formula & symmetry & system & theory & remark & result \\
\hline
bare TiN(100) & - & reaction [C6H5S]* + Ru(tmm)(CO)3 → [C6H5S]Ru(tmm)(CO)2* + CO (Ru(tmm)(CO)3 = tricarbonyl(trimethylenemethane)ruthenium) at a full inhibitor layer of benzenethiol (bound by PhSH → C6H5S* + ½ H2; 2.8 per nm²), 1.78 nm² cell & optB88-vdW//r²SCAN+rVV10 & not checked against measurements; a higher saddle may lie on the way; a spectator ligand has slipped on or left its metal; an unconfirmed saddle & transition-state energy (relative to the separated reactants) 0.79 eV \\
Mo & Im$\bar{3}$m, #229 & N substituting for Mo in an off-center position & PBEsol + defect scattering theory & - & residual resistivity in the dilute limit 7.43 μΩ cm per at.% \\